InGaZnO4 (P2/m), indium–oxygen divacancy (VIn–VO), with its cations ordered, on the In site with 6 O neighbours at a mean 2.19 Å and the O site with 3 In + 1 Zn neighbours at a mean 2.12 Å, net spin 1 μB at charge 0 and 0 μB at charge -1 by HSE06 hybrid DFT -> ε(0/-) − Ev 1.11 eV, Ec − ε(0/-) 1.91 eV
tBuOH adsorbed on bare Cu(111), coverage 1.14 per nm², intact by rev-vdW-DF2 (remark: the same calculation in r2SCAN+rVV10 missed its lab check) -> E_ads (negative for stable adsorption) -0.56 eV
gas-phase dissociation CuMe2 → CuMe + CH3 by PBE0-D3(BJ)//ωB97X-D3(BJ) (remark: not checked against measurements; the double hybrid and the other functionals disagree) -> BDE(0 K) 1.27 eV
reaction 2 Ru(dmbd)(CO)3(g) + 3/2 Si2H6(g) → Ru2Si3(s) + 6 C2H2(g) + 6 CO(g) + 17/2 H2(g), dmbd: 2,3-dimethylbutadiene by ωB97M-V with measured sublimation enthalpies and rev-vdW-DF2's formation energy of the solid (remark: this method missed its lab check) -> reaction enthalpy at 298 K 12.85 eV
gaseous GaBr3(thf), name: tribromo(tetrahydrofuran)gallium by ωB97M-V without VV10//ωB97X-D3(BJ) (remark: not checked against measurements) -> mean electronic polarisability at zero frequency 21.1 Å3
gas-phase dissociative electron attachment e⁻ + HNsBu2 → CH3CH2CH(CH3)NHC(CH3)CH2CH3 + H⁻, parent molecule: di-sec-butylamine by r²SCAN-D4//ωB97X-D3(BJ) (remark: not checked against measurements) -> thermochemical onset at 0 K 2.89 eV
the reaction Ru(Me-amd)* + O* → Ru* + CH3NC(CH3)(O)NCH3* on Ru(0001), Me-amd: N,N'-dimethylacetamidinate by r²SCAN+rVV10//rev-vdW-DF2 (remark: this method puts whole depositions too far uphill) -> reaction energy for separately adsorbed reactants and products 1.10 eV
pristine m-WO3(001), ordered monolayer of the carboxylic acid C12H24O3 (R-COOH → RCOO* + H*, R = 11-hydroxyundecyl, H* on a surface anion), 3.69 molecules per nm², 2 per cell by r²SCAN+rVV10 on rev-vdW-DF2 geometries (remark: this kind of calculation missed its lab check; such changes were mostly too negative; protons moved, so the layer isn't quite the equation's product) -> work function change upon coating (vacuum level shift, no band bending) -1.77 eV